Computed values

GGA-PBE gives RuNa<sub>2</sub>O<sub>3</sub> in C2/m, No. 12 an E<sub>form</sub> of -1.3 eV/atom.
PET-OMAD-S (machine-learned potential) predicts that wurtzite zinc monosulfide has an E<sub>form</sub> of -0.8 eV/atom. Experimentally, ZnS (F-43m) has a formation enthalpy of -205.98 kJ/mol (298 K, more stable of two crystalline forms).